First-principles data

Compound & Case & Functional & Remark & Result \\
\hline
methylated amorphous SiO2 (a model of SiOCH), with 2.8 Si-CH3 and 1.4 OH per nm² & reaction O-H* + Ru(EtCp)(NC4H4) → O-Ru(EtCp)* + pyrrole (Ru(EtCp)(NC4H4) = (ethylcyclopentadienyl)(pyrrolyl)ruthenium) at a full inhibitor layer of (dimethylamino)trimethylsilane (bound by SiMe3(NMe2) + H* → SiC3H9* + C2H7N; 0.7 per nm²), 1.45 nm² cell, gas at 10 Pa & transition-state theory on rev-vdW-DF2//r2SCAN+rVV10 & not checked against measurements; from a constrained structure, not a true saddle; one patch of a glass that a learned potential made; the slab may have a lower form; the true top may be higher; with estimated vibrations & Arrhenius parameter E_a for the rate constant from the adsorbed state at 250 °C 1.11 eV; base-10 logarithm of the unimolecular rate constant from the adsorbed state in s⁻¹ at 250 °C 1.2; log10 k_r (reverse reaction, k_r in s⁻¹) at 250 °C 12.3; log10 of the probability of reaction per gas-surface collision at 250 °C -15.3 \\
bare Ru(0001) slab & reaction HfCp(NMe2)3 → C11H22HfN3* + H* (by C-H scission; HfCp(NMe2)3 = (cyclopentadienyl)tris(dimethylamido)hafnium) at a full inhibitor layer of acetic acid (bound by AcOH → C2H3O2* + ½ H2; 7.6 per nm²), less one molecule per cell,, 1.57 nm² periodic slab, gas held at 10 Pa & transition-state theory on r2SCAN+rVV10 & not checked against measurements; with estimated vibrations & Arrhenius parameter E_a for the rate constant from the adsorbed state at 250 °C 1.17 eV; base-10 logarithm of the Arrhenius A factor for reaction from the adsorbed precursor state in s⁻¹ at 250 °C 8.4; base-10 logarithm of the unimolecular rate constant from the adsorbed state in s⁻¹ at 250 °C -2.9; log10 of the probability of reaction per gas-surface collision at 250 °C -16.8 \\
a-Si3N4 with an areal density of 4.3 per nm² for NH2 and 4.3 per nm² for NH & reaction tBuCOOH → O2CtBu* + H* (by O-H scission, opening one of the surface's Si-N bonds; tBuCOOH = pivalic acid), 1.16 nm² periodic slab, gas held at 10 Pa & transition-state theory on HSE06-D3(BJ)//r2SCAN+rVV10 & r2SCAN+rVV10 missed its lab check on sticking probabilities; its edge-sharing tetrahedra may be unusually reactive; one patch of a glass that a learned potential made; the slab has a lower form & Arrhenius parameter E_a for the rate constant from the adsorbed state at 250 °C 0.51 eV; base-10 logarithm of the unimolecular rate constant from the adsorbed state in s⁻¹ at 250 °C 7.4; log10 k_r (reverse reaction, k_r in s⁻¹) at 250 °C 5.4; log10 of the one-way (forward) rate per site in s⁻¹ at 250 °C, with no reverse reaction 3.7 \\
clean (100) surface of TiN & reaction HfCl4 → HfCl3* + Cl* at a full inhibitor layer of pyridine (bound by pyridine → C5H4N* + ½ H2; 4.5 per nm²), less one molecule per cell,, 1.78 nm² periodic slab, gas held at 10 Pa & transition-state theory on optB88-vdW//r2SCAN+rVV10 & not checked against measurements; an unconfirmed saddle; other bonds change too; with estimated vibrations & Arrhenius parameter E_a for the rate constant from the adsorbed state at 250 °C 0.85 eV; base-10 logarithm of the unimolecular rate constant from the adsorbed state in s⁻¹ at 250 °C 4.9; log10 k_r (reverse reaction, k_r in s⁻¹) at 250 °C 6.6; log10 of the one-way (forward) rate per site in s⁻¹ at 250 °C, with no reverse reaction -0.2 \\